Simulation summary

[RPBE] Cu diffusion along the coincidence interface of Ru(0001) with β-Si3N4(0001), matched at 25:3 surface cells, rotated by 30°, Si3N4 strained by 2.6% and 2.6% (remark: the same calculation in r2SCAN missed its lab check; an idealized interface): migration energy of the substitutional copper–ruthenium vacancy complex along [2-1-10] = 2.26 eV, migration energy of the substitutional copper–ruthenium vacancy complex along [01-10] = 2.26 eV, copper interstitial or interstitialcy migration barrier in the [2-1-10] direction = 2.17 eV, copper interstitial or interstitialcy migration barrier in the [01-10] direction = 2.17 eV